crystal	system	theory	remark	result
[In(C5H8NO2)(H2O)4]²⁺ in aqueous solution	octahedral, singlet, ligand bound by 1 amine N and 1 carboxyl O; ligand, in any protonation state: L-prolinate	ωB97M-V/SMD//B3LYP-D4 with no outer waters	-	orbital energy of the HOMO -10.255 eV; E(LUMO) (may correspond to a diffuse state) 0.009 eV; gas-to-solution transfer energy (continuum solvent model) -1034.2 kJ mol⁻¹; dipole moment about the center of mass 22.02 D
N-segregated Cu(001)/TiN(001) coincidence interface	one impurity atom per 0.83 nm², near-coincidence match of 13:9 surface cells, in-plane rotation 33.7°, misfit accommodated by straining TiN 1.5% and 1.5%	RPBE	not checked against measurements; an idealized interface, with no sites tried inside the TiN	lowest segregation energy, referenced to an interstitial site in bulk Cu (negative values favour segregation) -1.55 eV